CCSD(T)//ωB97X-D3(BJ) predicts that the gas-phase dissociative ionization e⁻ + CH2(SiH3)2 → SiH3CH2SiH2 + H⁺ + 2 e⁻ (parent molecule: 1,3-disilapropane) (remark: not checked against measurements) has a thermodynamic threshold energy at 0 K of 17.50 eV.

r2SCAN+rVV10 predicts that tetragonal (P42/nmc) ZrO2:La with La at a cation-site fraction of 6.25% and compensating V_O at an O-site fraction of 1.56% (lattice-matched to the polar phase's (111) plane under -3% biaxial strain, own minimum-energy orientation, cation disorder from a single Zr30La2O63 SQS) (remark: the tetragonal cell is distorted, and is tetragonal only on average) has a mean Z* of La of 4.29 e, a mean Z* of Zr of 5.26 e and a mean Z* of O of -2.64 e.

HSE predicts that O vacancy in amorphous In–Ga–Zn–O with a cation ratio In:Ga:Zn of 4:1:1 (174-atom model no. 3, EF = E_CBM, chemical potential from ½O2) (remark: a learned potential made the glass; not checked against measurements) has an E_f + Em (lowest formation energy, long-range migration barrier), q = +2 of 2.99 eV.

r2SCAN+rVV10 gives the reaction Si-H + HF → Si-F + H2 of one molecule with one Si-H bond in amorphous Si40C44H60 (SiC:H, [H] = 42 at.%) (one typical site, r(Si–H) = 1.48 Å, CN of attacked Si = 1 H + 3 C, CN of leaving H = 1 Si) (remark: this method missed its lab check on reaction energies; the glass is a bond-switching model) a reaction free energy ΔG (T = 25 °C, p = 1 bar for each gas, byproduct desorbed into the gas) of -1.35 eV, a reaction free energy ΔG (T = 400 °C, p = 1 bar for each gas, byproduct desorbed into the gas) of -1.26 eV and a reaction free energy ΔG (T = 900 °C, p = 1 bar for each gas, byproduct desorbed into the gas) of -1.17 eV.

RPBE on r2SCAN+rVV10 geometries gives an isolated W atom on suspended defect-free graphene, strained 4% biaxially in tension (remark: the same calculation in r2SCAN+rVV10 missed its lab check) an E_sheet + E_free atom − E_sheet+atom at the most stable site of 0.30 eV and a transition-state energy for penetration relative to the free atom of 3.48 eV.

transition-state theory on HSE06-D3(BJ)//r2SCAN+rVV10 gives the reaction O-H* + SiMe2(NMe2)2 → O-SiMe2(NMe2)* + HNMe2 (SiMe2(NMe2)2 = bis(dimethylamino)dimethylsilane) on β-Si3N4(0001) with 6.0 × 10¹⁴ cm⁻² OH and 6.0 × 10¹⁴ cm⁻² NH (supercell area 1.50 nm², p_gas = 10 Pa) (remark: not checked against measurements; the slab has a lower form) an Ea for desorption of the gaseous product (Arrhenius, 250 °C) of 0.80 eV and a log10 k in s⁻¹ for the product desorption step at 250 °C of 8.9.

transition-state theory on ωB97M-V//r2SCAN+rVV10 gives the reaction [C2H5O]* + HfI4 → I* + [C2H5O]HfI3 at a full inhibitor layer of ethanol (bound by EtOH + OH* → C2H5O* + H2O; 5.9 per nm²), less one molecule per cell, on a-HfO2 with a surface OH coverage of 6.7 per nm² (supercell area 1.19 nm², p_gas = 10 Pa) (remark: not checked against measurements; a lower path may exist; from a constrained structure, not a true saddle; in the adsorbed product the ligand only bridges to the surface; one patch of a glass that a learned potential made; the top may be a constrained point on the way into the layer; with estimated vibrations) a log10 of the rate constant of the reverse reaction in s⁻¹ at 250 °C of -1.4.

r²SCAN gives molybdenum on the gallium site in wurtzite GaN (space group P6_3mc, no. 186) (μ_tot(q = +2) = 1 μB, μ_tot(q = +1) = 2 μB) (remark: such values missed their lab check) a reorganization energy in charge state +2, from the optimized geometry of charge state +1 of 0.56 eV, a dimensionless Huang–Rhys coupling constant S for the defect relaxing in charge state +2 from its charge +1 geometry of 9.1, a ħω_eff, charge state q = +2, along the +2/+1 configuration coordinate of 55 meV, a reorganization energy in charge state +1, from the optimized geometry of charge state +2 of 0.57 eV, a dimensionless Huang–Rhys coupling constant S for the defect relaxing in charge state +1 from its charge +2 geometry of 9.4 and a ħω_eff, charge state q = +1, along the +2/+1 configuration coordinate of 55 meV.

ωB97M-V//r2SCAN+rVV10 predicts that the reaction O-VOCl2* + H2O → O-VOCl(OH)* + HCl (co-reactant's ligand exchange; following O-H* + VOCl3 → O-VOCl2* + HCl; the grafted V is bonded to one O of the surface) on alpha-cristobalite SiO2 (101) surface, single silanol coverage 4.9 /nm² (surface supercell of 1.63 nm²) (remark: r2SCAN+rVV10 missed its lab check on barriers) has a ΔE‡ (from the adsorbed state) of 0.81 eV, an apparent activation energy (TS relative to the separated reactants) of 0.19 eV, a reverse activation barrier measured from the adsorbed final state of 0.46 eV and an Ea,overall incl. desorption (largest energy increase from any state to a later one) of 0.81 eV.

r2SCAN-D4//ωB97X-D3(BJ) gives the gas-phase ion-pair formation e⁻ + GeMe3F → GeMe2F⁺ + CH3⁻ + e⁻ (remark: not checked against measurements) a thermodynamic threshold energy at 0 K of 10.43 eV.

r2SCAN+rVV10 gives the polar Pca2₁ phase of Hf0.5Zr0.5O2 with 6.25 cat.% Al and 3.12 cat.% W (stress-free, Zr15Hf14Al2WO64 SQS supercell, one configuration) a W effective coordination number of 5.8, an average length of bonds to W of 1.937 Å, an O effective coordination number of 3.3 and an average length of bonds to O of 2.109 Å.

transition-state theory with Eckart tunneling on PW6B95-D3(BJ)//ωB97X-D3(BJ) predicts that the vapor-phase ligand metathesis of RuCl4 with BH3 giving RuHCl3 and BH2Cl (remark: not checked against measurements; in ωB97M-V at 300 °C it's limited by collisions, so only an upper bound; a ground state's spin is unsure; overstated, as the saddle lies below the reactants) has a base-10 logarithm of the limiting high-pressure rate constant k∞ in cm³ molecule⁻¹ s⁻¹ at 100 °C of -9.2, a base-10 logarithm of the limiting high-pressure rate constant k∞ in cm³ molecule⁻¹ s⁻¹ at 200 °C of -9.2, a base-10 logarithm of the limiting high-pressure rate constant k∞ in cm³ molecule⁻¹ s⁻¹ at 300 °C of -9.1 and a base-10 logarithm of the limiting high-pressure rate constant k∞ in cm³ molecule⁻¹ s⁻¹ at 400 °C of -9.1.

r2SCAN ΔSCF on r2SCAN+rVV10 geometries predicts that an O atom (bonded to H and O) of intact adsorbed H2O2 on clean Rh(111) (θ = 1.01 nm⁻²) (remark: not checked against measurements; at best metastable, as a reacted form is lower) has an O 1s XPS chemical shift with respect to O bonded to H and O in H2O2 gas, with the work function of the surface before adsorption added of -4.01 eV, an initial-state part of the O 1s shift (relative to O bonded to H and O in gaseous H2O2, after adding the adsorbate-free surface's work function) of 0.80 eV and a final-state (screening) part of the O 1s shift (relative to O bonded to H and O in gaseous H2O2, after adding the adsorbate-free surface's work function) of -4.81 eV.

r²SCAN predicts that a Ga atom (bonded to 4 O; 3.60 Å from the defect) at interstitial H (charge -1; as H on metal; nearest metals Ga at 1.6 Å, Ga at 2.5 Å, Ga at 2.8 Å, Ga at 3.0 Å and Ga at 3.3 Å) in a-GaZnO (Ga:Zn = 5:1) (remark: not checked against measurements; a learned potential made the glass; usually not the lowest form at this charge; without the cell's charged background, about 0.2 eV higher per unit of positive charge; with the core hole its sign may differ) has an initial-state Ga 1s binding energy relative to the average for gallium in the defect-free film of -0.24 eV and a change in the atom's initial-state Ga 1s binding energy on introducing the defect of 0.03 eV.

r²SCAN predicts that interstitial Na in wurtzite BeO (space group P63mc) (remark: this charge state isn't settled) has a distance between Na and its nearest neighbor O in the -1 charge state of 1.91 Å.

r²SCAN gives wurtzite AlN with In on 33.3% of the cation sites ((0001) film at +3% biaxial strain, one quasi-random Al32In16N48 cell) (remark: the same calculation in r2SCAN+rVV10 missed its lab check) a thickness coupling coefficient kt² of 11.1 %.

optB88-vdW//rev-vdW-DF2 predicts that the reaction 1/2 [CoCl2]2(g) + 8 SiH2Cl2(g) → CoSi2(s) + 6 SiHCl3(g) + 5 H2(g) (remark: this method missed its lab check, putting depositions too far uphill) has a ZPE-uncorrected reaction energy (electronic energies only) of -3.82 eV, a thermodynamic driving force as ΔG of reaction at 200 °C, each gas at 1 bar of -4.64 eV, a thermodynamic driving force as ΔG of reaction at 300 °C, each gas at 1 bar of -4.77 eV and a thermodynamic driving force as ΔG of reaction at 400 °C, each gas at 1 bar of -4.91 eV.

r²SCAN predicts that an O atom (bonded to 2 Ga; to 1 In and 2 Ga without the defect; 3.52 Å from the defect) at an O vacancy (charge 0; the missing O was bonded to 2 In and 1 Ga; nearest metals Ga at 1.9 Å, In at 1.9 Å, In at 2.4 Å, Zn at 3.3 Å and Zn at 3.4 Å) in amorphous InGaZnO4 with a low mass density of 4.75 g cm⁻³ (remark: not checked against measurements; a learned potential made the glass; the structure isn't a minimum in HSE06; with the core hole its sign may differ) has an initial-state O 1s binding energy relative to the average for oxygen in the defect-free film of -0.65 eV and a change in the atom's initial-state O 1s binding energy on introducing the defect of -0.86 eV.

LC-ωPBE-D3(BJ)/SMD//B3LYP-D4 predicts that the aqueous cleavage of the Si-O bond of Si(OH)3-OSi(OH)3 (a cluster model of SiO2) by HF with H3PO4 (3 further explicit waters, etchant at 1 mol/L, its parts already together, associative path) (remark: this method missed its lab check; the change with temperature is unreliable) has a log10 of the Eyring rate constant per bond (s⁻¹) at 80 °C and 1 M preassociated etchant of 1.7 and a log10 of the Eyring rate constant per bond (s⁻¹) at 160 °C and 1 M preassociated etchant of 1.4.

PBE0-D3(BJ)/SMD//B3LYP-D4 gives aqueous-phase Si–Cl bond breaking by F⁻ attack on a Si(SiH3)3–Cl cluster representing silicon after halogen etching (4 additional explicit water molecules, 1 M etchant, associative mechanism) (remark: this method missed its lab check) a free energy of the pre-reaction complex with respect to the isolated reactants at 25 °C of 31.0 kJ mol⁻¹, a relative Gibbs energy of the intermediate adduct (25 °C, separated reactants taken as zero) of -16.4 kJ mol⁻¹ and a G_rel of the product complex (25 °C, reference: infinitely separated reactants) of -25.8 kJ mol⁻¹.

GGA-PBEsol gives the band of the umbrella of CH3 bonded to Si (one mode per cell) at the reacting site after the step SiH3CH3(g) → SiH2CH3* + H* (at neighbouring atoms of two dimers in one row (bare Si and bare Ge)) on adsorbate-free Si(001)-(2x1) (simulation cell of 2.4 nm²) (remark: not checked against measurements; the product may have lower forms) an IR intensity per cell with the field normal to the surface of 1.8 km/mol.

LAK on r2SCAN geometries gives an In atom (neighbours O at 2.05, 2.08, 2.14, 2.19 and 2.29 Å; nearest metal Zn at 2.97 Å; 2.9 Å from the defect) at interstitial H (charge 0; as H on metal; nearest metals Zn at 1.8 Å, Zn at 1.8 Å, In at 2.9 Å, In at 3.0 Å and Zn at 3.2 Å) in amorphous In-Zn oxide (In:Zn = 1:1) (remark: a learned potential made the glass; the structure isn't a minimum in HSE06; this form is never the stable one in HSE06) an atomic s spin population ρs in the PAW sphere of -0.002 electrons, a p-orbital spin population in the atom's PAW sphere of -0.003 electrons and a d contribution to the atomic spin moment inside the PAW sphere of 0.000 electrons.

ωB97M-V//ωB97X-D3(BJ) predicts that gaseous AlH (name: aluminium monohydride) (remark: more diffuse functions might bind the anion more) has an Al 3p character of the excess-electron orbital in the relaxed anion of 99 % and an rms radius of the added electron's orbital at the anion equilibrium geometry of 3.0 Å.

ωB97M-V/C-PCM//B3LYP-D4 gives the formation of SiCl(OH)3 and Si(OH)4 from HCl and Si(OH)3(OSi(OH)3) in an aqueous medium (pure water as a continuum only, non-dissociated solutes at 1 mol/L) (remark: checked against only a few measurements) a ΔG_rxn at 25 °C of 16.2 kJ mol⁻¹.

optB86b-vdW predicts that untwisted bilayer WSe2 with stacking sequence AbA-AbA (out-of-plane pressure of 1 GPa, stacking labeled bottom to top, anions in uppercase) (remark: not checked against measurements; sensitive to the choice of valence shells) has a ΔH relative to AbA BcB of 105.88 meV per unit cell and an interlayer gap Δz between the interfacial atomic planes of 3.656 Å.

HISS predicts that interstitial hydrogen in amorphous indium zinc oxide (In:Zn = 5:1) (174-atom model no. 4, EF = E_CBM, chemical potential from ½H2) (remark: a learned potential made the glass; not checked against measurements) has a defect formation energy at the lowest-energy site, q = +1 of -1.27 eV and a defect formation energy at the lowest-energy site (q = -1, only the hydride counted for q = -1) of 0.67 eV.

LAK on r2SCAN geometries predicts that thallium-doped SiGe (F-43m) with a dopant concentration of 7.3×10²⁰ atoms/cm³ (3.12% of the silicon replaced) (ordered alloy, periodically repeated neutral dopants, lattice constants fixed at the undoped r2SCAN values, no SOC) (remark: not checked against measurements) has a change in energy with doping of the lowest level arising from valence band edge splitting of -0.650 eV, a VBM spectral weight (lowest split component) of 18 %, a doping shift ΔEv of the second-lowest-energy component of the split VB edge of 0.245 eV and a weight of the second-lowest split VBM level in the spectral function of 80 %.

r²SCAN gives an H atom (no metal; nearest O at 2.10 and 2.52 Å) with the most spin in its sphere at interstitial H (charge 0; as unbonded H; nearest metals Zn at 2.3 Å, Ga at 2.5 Å, Zn at 2.7 Å, Ga at 2.7 Å and In at 2.7 Å) in amorphous In-Ga-Zn oxide (In:Ga:Zn = 1:2:1) (remark: a learned potential made the glass; this form is never the stable one in HSE06) an atomic s spin population ρs in the PAW sphere of 0.328 electrons.

PBE0-D3(BJ)/SMD//B3LYP-D4 predicts that water attack with Si–N bond rupture, facilitated by H3PO4 in aqueous solution, on Si(OH)-NH at a corner of the Si4(NH)6 cage (a silicon nitride cluster with H on all other corners) (with 3 extra explicit water molecules and 1 M etchant, via an associative route other than the lowest route identified) (remark: this method missed its lab check; ωB97M-V's Si-N barriers are far below those from measured etch rates) has an overall free-energy barrier ΔG‡ (25 °C, largest climb from the reactants or any earlier minimum) of 40.6 kJ mol⁻¹.

PBE0-D3(BJ)//ωB97X-D3(BJ) gives the gas-phase ion-pair formation e⁻ + MoCl2(NCMe)2 → MoCl2(NCMe)⁻ + MeCN⁺ + e⁻ (NCMe: acetonitrile) (remark: not checked against measurements; a ground state's spin is unsure) a thermodynamic threshold energy at 0 K of 10.77 eV.

PBE0-D3(BJ) gives the gas-phase reaction ZrCl(OiPr)3 → ZrCl(OiPr)2 + OiPr a Zr-O bond length to the leaving ligand in the reactant of 1.907 Å, a total Wiberg-Mayer bond order to the dissociating ligand of 1.02, a relaxed force constant of the bond that breaks of 388 N/m, an atoms-in-molecules (AIM) charge on the leaving ligand in the reactant of -0.62 e and an unrelaxed electronic dissociation energy of 512 kJ mol⁻¹.

HSE predicts that an O vacancy near the interface of amorphous Al2O3 on amorphous SiO2 (3.7 Å into the amorphous Al2O3 from interface 1, at a site bonded to 3 Al, Fermi level at the VBM of amorphous Al2O3, against O2 molecules) (remark: one site in one model; includes a wider rearrangement of the stack; not converged with the cell's size; a lower structure may be missing; not checked against measurements) has a defect formation energy in charge state +2 of -0.75 eV.